DFT results

Zr₅CAs₃ (No. 193) / DFT-r2SCAN / resistivity times mean free path along worst axis 32.4 ×10⁻¹⁶ Ω m²